Simulation summary

Task: estimate the DFT-r2SCAN result for MgSe (R3m).
Answer: lattice constant a 8.433 Å and unit cell dimension c 30.75 Å

Q: What does DFT-HSE06 give for the Ge_{Sn} defect in D019 SnTi3 (sublattice concentration 1/6) (remark: doubtful: it includes the strain energy of another functional's geometry)?
A: The energy of substitution is -0.36 eV.

Task: estimate the BEEF-vdW result for the (11-20) surface of SrCaAu2Zn2 (P-3m1) (6.8 Å film).
Answer: work function φ 3.48 eV

Q: What does r2SCAN+D3(BJ) give for a neutral S-on-Mo antisite (next to 5 S and 1 Se) in Mo5S6Se4 (Cm) (30-atom cell, from the pure elements)?
A: The defect formation energy is 6.17 eV.

Q: What does sX-LDA give for the (110) facet of Ag2As2Si (I-42d, #122) (7.2 Å slab)?
A: The computed band gap is 1.28 eV.

Q: What does PET-OMAD-S (machine-learned potential) give for Ga substituting for Pt in ZrPt2Ag (I4/mmm) (1 in 16)?
A: The energy of substitution is 1.21 eV.

Task: estimate the DFT-HSE06 result for the (10-11) surface of Cr2Pd2C (R-3m) (7.2 Å film).
Answer: computed band gap 0.00 eV

Q: What does rev-vdW-DF2 give for Sn2PSe2 (C2/m)?
A: The electronic density of states near the Fermi level (within about 0.4 eV) is 0.264 states/eV per atom.